B2CO in I-42d by DFT-PBEsol -> formation energy per atom -0.94 eV/atom
Co3Si2 in R-3m by SevenNet-l3i5 (machine-learned potential) -> V/N 12.2 Å³ per atom
Nb5Bi in Cmmm by DFT-r2SCAN -> V/N 19.0 Å³ per atom
PbHfN2 in P4/nmm by MS2 -> harmonic average of the effective mass of holes over crystal directions 0.215 m0
Mn2Rh5Cu in I4/mmm by PET-OMat-S (machine-learned potential) (remark: not the ground state) -> Hill shear modulus 100.9 GPa, VRH-averaged elastic modulus E 252.0 GPa, Γ-point frequency of the computational cell's topmost phonon branch 258.9 1/cm, Poisson's ratio from the Hill-averaged bulk and shear moduli 0.249, polycrystalline P-wave velocity 5.358 km s⁻¹, transverse acoustic velocity vT in polycrystalline form 3.098 km s⁻¹
Ag2CuAl5 in Cmmm by PET-MAD-S 1.6 (machine-learned potential) -> wavenumber of the lowest-lying optical phonon at the Brillouin zone centre (negative if imaginary) 55.89 1/cm
Be2Ge2P3Sb in C2, at the lattice parameters of Be2Ge2P3As by PET-MAD-S 1.6 (machine-learned potential) -> bulk elastic modulus 96 GPa
CsCl-type caesium bromide, -2.4% (110) biaxial strain by DFT-PBEsol -> V/N 37.1 Å³ per atom